First-principles data

crystal & symmetry & case & method & remark & result \\
\hline
AlCdSbS & R3m & - & DFT (r2SCAN) & - & shear modulus 25 GPa; Young's modulus 65 GPa \\
walstromite (Ca₂BaSi₃O₉) & - & - & DD-r2SCANH with spin-orbit coupling & - & calculated band gap 8.52 eV \\
Fe8Al & I4/mmm & (001) surface & DFT (r2SCAN) & - & surface energy 2.27 J/m² \\
ScGeTe4 & Cmc21 & - & Boltzmann equation in r2SCAN+rVV10 & relaxed again to a volume 10% larger than its try's & share of the lattice thermal conductivity that is tunnelling between modes at 300 K by the Boltzmann equation in r2SCAN 3.24 %; mean width of the phonons, as a share of their frequency, in r2SCAN with dispersion forces at 300 K 1.7 % \\
Cs₂N₂F (1 0 1̄) & C2/m & - & DFT (r2SCAN) & - & surface energy 0.13 J/m² \\
AlGaMgTe₄ (1 0 0) & I4̄ & - & DFT (r2SCAN) & - & surface energy 0.41 J/m² \\
AuSi & Cmcm & - & DFT (r2SCAN) & - & volume 22.0 Å³ per atom \\
RbV3O8 & P21/m & - & hybrid DFT (HSE06) & - & calculated band gap 3.46 eV \\
Be₂Co₃Lu (303̄1) & P6/mmm & - & DFT (PBEsol) & - & surface energy 2.56 J/m² \\
LaCrSbO6 & Cc & - & r2SCANh & - & calculated band gap 2.12 eV \\
Hg2SnSiAs4 & I-4 & - & Slack's formula on r2SCAN's elastic constants & - & lattice thermal conductivity at 300 K by Slack's formula 3.33 W/(m K) \\
Nb₅TiC₄ & C2/m & - & DFT (r2SCAN) & - & net moment 0.00 μB per atom \\